First-principles data

MACE-MPA-0 (machine-learned potential) run on cubic Sc2Sn2O7 [Fd-3m] (remark: without LO-TO splitting) finished: maximum zone-center phonon frequency (no LO-TO splitting) = 751 cm-1
LDA run on orthorhombic Hf3Si3N8 [Imm2], 4 GPa finished: electron effective mass = 0.88 m0